Simulation summary

At the r2SCAN level, La₄O₄(O₂)F₂ in Pmm2 shows a formation enthalpy of -3.59 eV/atom.
At the r2SCAN level, the lithium praseodymium oxide LiPrO₂ in P4/mmm shows a formation enthalpy of -2.84 eV/atom.